First-principles data

r2SCAN-D4//ωB97X-D3(BJ) predicts that gaseous NiCl2(NHMe2) (name: dichloro(dimethylamine)nickel) (remark: not checked against measurements) has a vertical ionization energy of 9.00 eV, an EA_vert of 1.66 eV, an adiabatic EA of 1.70 eV and an anion vertical electron detachment energy (VEDE) of 1.89 eV. HSE06 on r2SCAN geometries gives an In atom (bonded to 6 O at 2.10 to 2.32 Å) in amorphous In-Ga-O with In:Ga = 1:1 (defect-free, quenched sample 1) (remark: such values missed their lab check, which had only other elements; a learned potential made the glass) a ¹¹⁵In NMR quadrupolar coupling parameter C_Q of 261 MHz. r2SCAN+rVV10 gives layered hexagonal (held flat) Zn0.67Mg0.33O with uncompensated vacancies on 2.08% of the O sites (stress-free, one quasi-random Zn32Mg16O47 cell) (remark: not checked against measurements) a relative energy (wurtzite phase = 0) of 46.3 meV per formula unit. PBEsol on rescaled r2SCAN geometries gives an unsupported Ø 1.5 nm nanowire with [110] axial orientation, made of cubic Pt-Al compound PtAl (space group No. 198) (84 atoms per repeat, as Al42Pt42) (remark: functionals differ widely on its moments) a maximum atomic magnetic moment of 0.00 μ_B.